First-principles data

compound & symmetry & method & volume per atom [Å³ per atom] \\
\hline
Ni1 Pd3 Si8 & Pm-3m & PBEsol & 15.2 \\